When Cu2Au6Ge [C2/m] is calculated with r²SCAN, the closest Au–Ge contact distance is 2.68 Å and the closest Cu–Au contact distance is 2.72 Å.